Task: estimate the r2SCAN+rVV10 with dielectric-dependent hybrid r2SCAN band edges result for a cubic indium phosphide (110)/cubic indium arsenide (110) heterostructure.
Answer: valence offset (film less substrate) -0.48 eV

Task: estimate the r2SCAN+rVV10 result for a film of cubic lanthanum monoselenide (100) on hexagonal lithium arsenide (101̄1).
Answer: shortest distance across 2.34 Å and interface dipole 0.49 eV